Computed values

r²SCAN run on Zr5Ga2Bi2 (#64) finished: absorption cross section per unit volume of a small sphere in water from 400 to 700 nm = 14 μm²/μm³, absorption cross section per unit volume of a small sphere in water from 700 to 1350 nm = 5.8 μm²/μm³
r²SCAN run on La4Ni13C4 (#65) finished: absorption cross section per unit volume of a small sphere in water from 400 to 700 nm = 16 μm²/μm³, absorption cross section per unit volume of a small sphere in water from 700 to 1350 nm = 5.7 μm²/μm³
r²SCAN run on Ti2NiIr9 (#123) finished: absorption cross section per unit volume of a small sphere in water from 400 to 700 nm = 7.9 μm²/μm³, absorption cross section per unit volume of a small sphere in water from 700 to 1350 nm = 3.1 μm²/μm³
r²SCAN run on HfTi5C6 (#12) finished: absorption cross section per unit volume of a small sphere in water from 400 to 700 nm = 12 μm²/μm³, absorption cross section per unit volume of a small sphere in water from 700 to 1350 nm = 5.9 μm²/μm³
r²SCAN run on Sr2MgAg3Ga4 (#115) finished: absorption cross section per unit volume of a small sphere in water from 400 to 700 nm = 32 μm²/μm³, absorption cross section per unit volume of a small sphere in water from 700 to 1350 nm = 3.8 μm²/μm³
r²SCAN run on Y2NiGe6 (#65) finished: absorption cross section per unit volume of a small sphere in water from 400 to 700 nm = 14 μm²/μm³, absorption cross section per unit volume of a small sphere in water from 700 to 1350 nm = 4.7 μm²/μm³
r²SCAN run on ZrNiAl (#189) finished: absorption cross section per unit volume of a small sphere in water from 400 to 700 nm = 12 μm²/μm³, absorption cross section per unit volume of a small sphere in water from 700 to 1350 nm = 3.4 μm²/μm³
r²SCAN run on Ag7Au3Sn (#156) finished: absorption cross section per unit volume of a small sphere in water from 400 to 700 nm = 30 μm²/μm³, absorption cross section per unit volume of a small sphere in water from 700 to 1350 nm = 2.3 μm²/μm³
r²SCAN run on MgRh6As4 (#187) finished: absorption cross section per unit volume of a small sphere in water from 400 to 700 nm = 13 μm²/μm³, absorption cross section per unit volume of a small sphere in water from 700 to 1350 nm = 5.5 μm²/μm³
r2SCAN+rVV10 run on Y3Bi2S (#164) finished: absorption cross section per unit volume of a small sphere in water from 400 to 700 nm = 14 μm²/μm³, absorption cross section per unit volume of a small sphere in water from 700 to 1350 nm = 7.8 μm²/μm³
r²SCAN run on ScIr2Zn (#123) finished: absorption cross section per unit volume of a small sphere in water from 400 to 700 nm = 14 μm²/μm³, absorption cross section per unit volume of a small sphere in water from 700 to 1350 nm = 3.8 μm²/μm³
r²SCAN run on Nd2BiO2 (I4/mmm) finished: absorption cross section per unit volume of a small sphere in water from 400 to 700 nm = 17 μm²/μm³, absorption cross section per unit volume of a small sphere in water from 700 to 1350 nm = 15 μm²/μm³
r²SCAN run on ThTl3 (#221) finished: absorption cross section per unit volume of a small sphere in water from 400 to 700 nm = 19 μm²/μm³, absorption cross section per unit volume of a small sphere in water from 700 to 1350 nm = 3.5 μm²/μm³
r²SCAN run on ScZrB24 (R-3m) finished: absorption cross section per unit volume of a small sphere in water from 400 to 700 nm = 12 μm²/μm³, absorption cross section per unit volume of a small sphere in water from 700 to 1350 nm = 18 μm²/μm³
r²SCAN run on HfPt7Ge2 (#139) finished: absorption cross section per unit volume of a small sphere in water from 400 to 700 nm = 9.6 μm²/μm³, absorption cross section per unit volume of a small sphere in water from 700 to 1350 nm = 4.7 μm²/μm³
r²SCAN run on Co2Pd (#139) finished: absorption cross section per unit volume of a small sphere in water from 400 to 700 nm = 14 μm²/μm³, absorption cross section per unit volume of a small sphere in water from 700 to 1350 nm = 3.1 μm²/μm³